First-principles data

Task: estimate the r2SCAN result for tetragonal Pd29Se4 [P-42m].
Answer: density 10.33 g/cm³, energy above competing phases 30 meV/atom, cohesive energy 3.98 eV/atom and states at Fermi level 1.03 per eV per atom

Task: estimate the r2SCAN result for trigonal Ce6CsO12 [P-3m1].
Answer: shear modulus 50 GPa and Young's modulus 133 GPa